Calculated properties

C₁₀H₁₀Ag₃N₃O₁₂S₂ (Pc) was studied in r2SCAN+rVV10, where its hole mass (along b) equals 3.8 m_e, its hole mass (at 16° from [101]) equals 7.0 m_e and its hole mass (at 8° from [10−1]) equals 24 m_e.
La₂ZrN₂S₂ (I4/mmm) was studied in r²SCAN, where its hole mass (in the ab plane) equals 0.32 m_e and its hole mass (along c) equals 4.4 m_e.
La₂FePdO₆ (C2/m) was studied in r2SCAN+U, where its hole mass (at 6° from the normal to the bc plane) equals 0.44 m_e, its hole mass (at 6° from c) equals 2.5 m_e and its hole mass (along b) equals 2.9 m_e.
RbNbO(P₂O₇) (P2₁/c) was studied in r²SCAN, where its hole mass (at 7° from a) equals 8.1 m_e, its hole mass (at 7° from the normal to the ab plane) equals 26 m_e and its hole mass (along b) equals 29 m_e.
Cs₃KOBr₂ (Immm) was studied in r2SCAN+rVV10, where its hole mass (along b) equals 0.35 m_e and its hole mass (along a) equals 20 m_e.
Ba₂Cu₂TeSF₂ (P4mm) was studied in r²SCAN, where its hole mass (in the ab plane) equals 0.60 m_e.
Within r2SCAN+U+rVV10, RbSrFe2Br8 (P1) is found to have a hole mass (along b) of 10 m_e.
Within r2SCAN+rVV10, RbTaCl₆ (R-3m) is found to have a hole mass (in the ab plane) of 1.2 m_e and a hole mass (along c) of 4.1 m_e.
Within r2SCAN+rVV10, C₆N₂Se₂S₂Cl₂ (P2₁/c) is found to have a hole mass (along a) of 0.38 m_e and a hole mass (along b) of 1.6 m_e.
Sr₂ZnS₃ (Pnma) was studied in r²SCAN, where its hole mass (along c) equals 1.0 m_e, its hole mass (along a) equals 1.1 m_e and its hole mass (along b) equals 2.6 m_e.
Within r²SCAN, Li₄IrO₅ (I4/m) is found to have a hole mass (in the ab plane) of 4.9 m_e.
Cs₃Hg₂Cl₇ (I4/mmm) was studied in r2SCAN+rVV10, where its hole mass (in the ab plane) equals 0.49 m_e.
Within r²SCAN, YNbO4 (I41/amd) is found to have a hole mass (in the ab plane) of 2.9 m_e and a hole mass (along c) of 3.2 m_e.
Li₂ZnGeF₆ (R3) was studied in r²SCAN, where its hole mass (in the ab plane) equals 4.5 m_e and its hole mass (along c) equals 2.6 m_e.
Within r²SCAN, Gd₄Al₄O₁₁ (Pm) is found to have a hole mass (at 10° from the normal to the bc plane) of 0.52 m_e, a hole mass (at 10° from c) of 0.79 m_e and a hole mass (along b) of 4.6 m_e.
Within r2SCAN+U, GdCoTeO6 (P-31c) is found to have a hole mass (in the ab plane) of 8.3 m_e and a hole mass (along c) of 7.0 m_e.